We ran rev-vdW-DF2 on Ru(10-11) slab with an Al(CH₃) adsorbate layer (slab cell with a surface area of 0.93 nm²) (remark: at best metastable in rev-vdW-DF2; a forced packing, past saturation) and found that its work function for an areal density of 11.9 adsorbates per nm² is 3.95 eV, its mean atoms-in-molecules (Bader) net charge per adsorbate at 11.9 per square nanometre is 1.08 e, its work function for an areal density of 13.0 adsorbates per nm² is 3.87 eV and its mean atoms-in-molecules (Bader) net charge per adsorbate at 13.0 per square nanometre is 1.07 e.